Task: estimate the HSE06@PBE result for gallium(III) arsenide.
Answer: calculated band gap 1.23 eV
Measurements on it find a band gap of 1.4 eV (300 K).

Q: What does PBEsol give for ordered La2Hf1.5Zr0.5O7 (space group R-3m, #166)?
A: The calculated band gap is 4.13 eV.

Q: What does HSE06@PBE give for the (110) surface plane of alpha-cesium chloride (space group Pm-3m, #221) (14.4 Å film)?
A: The calculated band gap is 5.66 eV.
In experiments on bulk CsCl (CsCl type, Pm-3m), the band gap is 8.3 eV (mostly low-temperature values).

Task: estimate the rev-vdW-DF2 result for a 2D slab of ordered Hf0.5Ti0.5NCl (space group P21/m, #11) (1 layer).
Answer: calculated band gap 1.17 eV

Q: What does HSE06 give for a sheet of BiSbSe3 (space group R3m) (2 layers)?
A: The calculated band gap is 0.69 eV.

Q: What does LAK give for VHfZrNbO8 (space group I-4, #82)?
A: The calculated band gap is 0.95 eV.

Task: estimate the r2SCAN+D3(BJ) result for Li6Cl4IBr (space group Cmmm, #65).
Answer: calculated band gap 5.99 eV

Task: estimate the LDA result for the (11-20) surface of TaNbN2 (space group P-6m2) (8.9 Å film).
Answer: calculated band gap 0.00 eV